First-principles data

compound, symmetry, system, theory, avg. NN distance r_NN [Å], height difference between the highest and lowest nuclei in the film [Å], minimum nearest-neighbour distance [Å]
Sc6MnAs2, P-62m, "(10-10)-oriented surface, 12.5 Å thin film", r2SCAN meta-GGA, 2.718, 10.90, 2.596
NdNi2Sb2, P4/nmm, "(100)-oriented surface, 4.4 Å thin film", DFT (PBEsol), 2.553, 2.963, 2.500